Simulation summary

1. tetragonal Mn(BH4)2 [I4_1/acd]: r2SCAN + spin-orbit coupling magnetocrystalline anisotropy coefficient -0.010 MJ/m³, magnetic anisotropy energy (MAE) -0.0058 meV per magnetic atom
2. TlAgRhF6 [P312]: r²SCAN hull distance 54 meV per atom, cohesive energy 3.45 eV atom⁻¹, D_calc 5.43 g/cm³, E_form (SOC) -1.687 eV atom⁻¹
3. rhombohedral magnesium iron iridium oxide (Mg2FeIrO6) [R3]: r2SCAN+U EFG tensor eigenvalue V_zz for Ir 23.0 ×10²¹ V/m², Ir quadrupolar asymmetry parameter η_Q 0.08, abs(C_Q) for Ir 454 MHz, highest Ir NQR frequency 227 MHz
4. Ba2MgAu [R3m]: r2SCAN+rVV10 magnetization M 0.00 μB/atom
5. monoclinic La2CoGa intermetallic [P2_1/m]: r²SCAN T_MF 329 K, energy span of the magnon dispersion 174 meV, slowest magnon speed 26 km s⁻¹
6. K2CuNiF6 [P4/mbm]: r2SCAN+U max. atomic-sphere spin moment m_s 1.73 μ_B, splitting between spin-up and spin-down bands averaged over the top 1 eV of filled states 0.027 eV, avg. spin splitting (CBM to CBM + 1 eV) 0.019 eV, energy difference E_non-AM − E_AM between the most stable non-altermagnetic and altermagnetic orders 10 meV per magnetic atom
7. orthorhombic Ag2HgSnTe2S2 [Fmm2]: r2SCAN+rVV10 Sn quadrupolar asymmetry parameter η_Q 0.34
8. tetragonal cesium iridium oxide (CsIrO4) [I4_1/a]: r²SCAN abs(C_Q) for Ir 48.3 MHz, highest Ir NQR frequency 24.1 MHz
9. orthorhombic Sr2Au2Sn intermetallic [Immm]: r²SCAN abs(C_Q) for Au 493 MHz, highest Au NQR frequency 247 MHz
10. triclinic TiGeSe3 [P-1]: HSE06 calculated direct gap E_g^dir 1.46 eV
11. orthorhombic LaY2Mg3Pt3 intermetallic [Amm2]: r²SCAN EFG tensor eigenvalue V_zz for La -0.28 ×10²¹ V/m², abs(C_Q) for La 1.40 MHz, highest La NQR frequency 0.299 MHz
12. P6_3/mmc GaSe(0001)/Pm-3m CsPbF3(110) heterostructure: r2SCAN+rVV10 with HSE06 band edges (remark: this method missed its lab check) conduction band discontinuity ΔE_c (positive if higher in GaSe) -1.42 eV
13. trigonal mercury rhenium fluoride (Hg2ReF6) [P-31m]: r²SCAN Curie–Weiss temperature 27 K
14. Cs6I2Br3 [C2/m]: r2SCAN+rVV10 magnetization M 0.00 μB/atom
15. monoclinic calcium manganese oxide (CaMn2O6) [C2/m]: r²SCAN critical temperature for antiferromagnetic order 206 K, Curie–Weiss temperature -45 K, slowest magnon speed 2.8 km s⁻¹
16. hexagonal magnesium iridium copper boride (Mg3Ir3Cu2B) [P-62m]: r²SCAN Mg quadrupolar asymmetry parameter η_Q 0.30, EFG tensor eigenvalue V_zz for Ir 10.3 ×10²¹ V/m², Ir quadrupolar asymmetry parameter η_Q 0.68
17. C9H6CrO3 [P21/m], F on O's site, site 4f at 0.43 0.06 0.28: r2SCAN+rVV10 with HSE06 band edges classical energy barrier to non-radiative electron capture by the defect in charge state +1 0.57 eV
18. SrAu4In6 [I-42m], 197Au Mössbauer spectrum: r²SCAN Mössbauer quadrupole splitting of gold 1.22 mm/s, EFG tensor eigenvalue V_zz for Au 10.6 ×10²¹ V/m², Au quadrupolar asymmetry parameter η_Q 0.75
19. monoclinic silver platinum bromide (Ag2PtBr8) [C2/m]: r2SCAN+rVV10 shifted to the HSE06 gap direct absorption coefficient at 589 nm 22 per μm
20. tetragonal strontium gold zinc germanide (SrAuZnGe2) [I-4m2], Mössbauer signal from 197Au nuclei: r²SCAN Mössbauer quadrupole splitting of gold -0.99 mm/s, EFG tensor eigenvalue V_zz for Au -9.36 ×10²¹ V/m², Au quadrupolar asymmetry parameter η_Q 0.00
21. HP-KB3O5 [C2/c], n-type carriers: r2SCAN + spin-orbit coupling thermoelectric power at 600 K and a carrier density of 1e+21 cm⁻³ -39 μV/K
22. orthorhombic Ge2TeSe [Pmc2_1], n-type carriers: r2SCAN + spin-orbit coupling (remark: The undoped crystal's own electrons and holes change the coefficient by 10 μV/K or more up to 10¹⁹ per cm³ at 600 K and up to 10²⁰ at 900 K, and the second set's often at heavier doping and lower temperature too. Those values, of which some even have their sign reversed, hang on the gap, and on giving electrons and holes the same relaxation time. r2SCAN usually makes a gap too narrow. HSE06 gives these bands a gap of 0.36 eV) thermoelectric power at 900 K and a carrier density of 1e+19 cm⁻³ -16 μV/K
23. tetragonal Sc3AuZn2 intermetallic [P4/mmm]: r²SCAN EFG tensor eigenvalue V_zz for Au -9.74 ×10²¹ V/m², Au quadrupolar asymmetry parameter η_Q 0.00, abs(C_Q) for Au 129 MHz, highest Au NQR frequency 64.4 MHz
24. CuAlTeS [I212121]: r²SCAN (remark: signs depend on the cell's orientation) ionic contribution to the electro-optic coefficient r52 0.70 pm/V, ionic contribution to the electro-optic coefficient r41 0.51 pm/V, ionic contribution to the electro-optic coefficient r63 0.48 pm/V